{"compound": "LuAu2", "space_group": "I4/mmm, #139", "method": "r²SCAN", "volume per atom [A^3/atom]": 19.8}
{"compound": "CdCl2-type NiCl2", "space_group": "R-3m, #166", "method": "PBE+D3", "remark": "D3 may have made this false", "formation energy from the elements [eV atom⁻¹]": -0.74, "observed": "formation enthalpy = -305.5 kJ/mol (CdCl2 type)"}
{"compound": "monoclinic ZnWO4", "method": "PBE0", "computed bandgap [eV]": 5.28}
{"compound": "chalcopyrite CuGaS2", "space_group": "I-42d, #122", "method": "vdW-DF2, under hydrostatic pressure", "bulk modulus B_0 [GPa]": 60, "observed": "bulk modulus = 94 GPa (chalcopyrite)"}